Calculated properties

Compound	Symmetry	Case	Theory	Result
Ga2SiO5	Pnnm	-	DFT-PBEsol	transverse speed of sound in a polycrystal 3.907 km/s; elastic Debye temperature 571.4 K
Zr2N	I41/amd	(001)-plane biaxial strain: +4.5%, cell clamped out of plane	r²SCAN+SOC	density of states within about 0.2 eV of the Fermi level 0.493 states/eV per atom; energy relative to the unstrained cell 78.88 meV/atom; mean in-plane stress, positive in tension 15.09 GPa
MAX-phase Ti2GeC	-	-	PBEsol+DMFT	largest lasting moment of a d shell in the paramagnet 0.077 μB; largest instantaneous moment of a d shell 1.562 μB; mass enhancement of the quasiparticles 1.104
ordered BeSiP1.5Sb0.5	C2	-	TASK	hole mass (harmonic mean over directions) 0.292 m_e
YZnGa3	I4mm	-	DFT-PBEsol	bulk modulus 82 GPa
PdSiS3	C2/m	-2.25% uniaxial strain along [010]	r²SCAN+rVV10	lowest optical phonon at the zone centre (negative if imaginary) 52.97 cm⁻¹
SrTiF6 (strontium hexafluorotitanate)	R-3m	-	DFT-PBEsol	formation energy -3.6 eV/atom
SrIn4	I4/mmm	in the KIn4 lattice	optB88-vdW	density of states within about 0.2 eV of the Fermi level 0.331 states/eV per atom